- YDyTb2N4 (P2/m): r2SCAN mean electron effective mass 0.19 electron masses
- Ba3Pb2B3O9Br (C222_1): r2SCAN mean electron effective mass 3.20 electron masses
- C21H13NOS2 (P-1): r2SCAN+rVV10 mean electron effective mass 4.60 electron masses
- ordered Cs1.5Rb0.5TeO4 (P-3m1): r2SCAN mean electron effective mass 0.61 electron masses
- ordered Hf0.5Zr0.5PtSn (Pm): r2SCAN mean electron effective mass 0.83 electron masses
- PdTl2I2Cl2 (Pmm2): r2SCAN+rVV10 mean electron effective mass 0.71 electron masses
- LaBi3Se6 (P21/m): r2SCAN+rVV10 mean electron effective mass 0.69 electron masses
- AcNaFr2F6 (Fm-3m): r2SCAN mean electron effective mass 0.40 electron masses
- langasite-type TaGa3Ba3Si2O14: r2SCAN mean electron effective mass 0.70 electron masses
- RbK4CuO2Se (P4/mmm): r2SCAN+rVV10 mean electron effective mass 1.20 electron masses
- KRb2SbF6 (R3): r2SCAN mean electron effective mass 2.50 electron masses
- As2P (C2/m): r2SCAN+rVV10 mean electron effective mass 0.35 electron masses
- Eu7H12Br2 (P-6): r2SCAN mean electron effective mass 2.10 electron masses
- RbEuBi (P4/nmm): r2SCAN+rVV10 mean electron effective mass 0.31 electron masses
- ZnBa3Sb2O9 (P-3m1): r2SCAN mean electron effective mass 0.21 electron masses
- RbLiSeO3·2H2O (P1): r2SCAN mean electron effective mass 1.20 electron masses
- Bi2SeS2 (R-3m): r2SCAN+rVV10 mean electron effective mass 0.23 electron masses
- TlMnCr2O8 (C2/m): r2SCAN+U mean electron effective mass 9.60 electron masses
- C10H4O2S4 (P-1): r2SCAN+rVV10 mean electron effective mass 3.50 electron masses
- Sr3N2 (R-3c): r2SCAN mean electron effective mass 0.26 electron masses
- PdGa2I8 (C2/m): r2SCAN+rVV10 mean electron effective mass 4.60 electron masses
- Au2SeCl2 (P-1): r2SCAN+rVV10 mean electron effective mass 0.62 electron masses
- C10H12O4S (P2_1): r2SCAN+rVV10 mean electron effective mass 5.20 electron masses
- Pd2KO3 (R-3m): r2SCAN mean electron effective mass 4.10 electron masses
- Rb2PmSmTe4 (P2/m): r2SCAN+rVV10 mean electron effective mass 0.50 electron masses
- γ-WAg2O4: r2SCAN mean electron effective mass 0.66 electron masses
- ordered Cs0.5Rb0.5TlCl2 (P2/m): r2SCAN+rVV10 mean electron effective mass 0.52 electron masses
- Fr2OHBr (P2_1/m): r2SCAN+rVV10 mean electron effective mass 0.32 electron masses
- TlAlO2 (Fd-3m): r2SCAN mean electron effective mass 0.69 electron masses
- C2H6Se2 (Fdd2): r2SCAN+rVV10 mean electron effective mass 0.55 electron masses
- Ti2Ca2BaO7 (I4/mmm): r2SCAN mean electron effective mass 0.69 electron masses
- TiBi3Ag3S8 (R-3m): r2SCAN mean electron effective mass 2.10 electron masses